When the product complex for the gas-phase ligand-exchange reaction RuF5 + Al(C2H5)3 → Ru(C2H5)F4 + Al(C2H5)2F (quartet) is calculated with ωB97X-V, the F-Al distance (shorter additional bond between the two reactants) is 1.81 Å, the F-Al Mayer bond order (shorter additional bond between the two reactants) is 0.60, the F-Al distance (longer additional bond between the two reactants) is 1.85 Å, the F-Al Mayer bond order (longer additional bond between the two reactants) is 0.55, the total Hirshfeld charge on the first reactant's atoms is -0.52 e and the net spin population on the first reactant's atoms is 2.06.